Calculated properties

[r2SCAN, harmonic] BaMg2P2 (space group I4/mmm), element: Ba: RMS displacement of Ba along one axis at 298 K (r2SCAN) = 0.142 angstrom